Computed values

cubic cobalt monosilicide (P2_13), freestanding 0.62 nm thick membrane with (110) surface orientation, made, 12 atomic layers, both faces Si-terminated and cut 0.58 Å above the next Co/Si layer, with 3.7 F atoms/nm² adsorbed in an ordered layer on the top face, 300 K, current along [001], by projection on atomic spheres by r²SCAN (remark: magnetic here, unlike the bulk, perhaps spuriously; functionals differ widely on its moments; very sensitive to the Fermi level) → ballistic conductance projected onto layer 12 from the top (Si), normalised to the total 1.5 %
orthorhombic titanium disilicide (Fddd), freestanding 1.24 nm thick membrane with (111) surface orientation, made, with a the shortest axis and c the longest, 20 atomic layers, both faces Si-terminated and cut 0.28 Å above the next Si layer, with 4.4 Cl atoms/nm² adsorbed in an ordered layer on the top face, 300 K, current along [1-10], by projection on atomic spheres by r²SCAN → ballistic conductance projected onto layer 18 from the top (Si), normalised to the total 2.4 %, ballistic conductance projected onto layer 19 from the top (Si), normalised to the total 3.0 %, ballistic conductance projected onto layer 20 from the top (Si), normalised to the total 2.4 %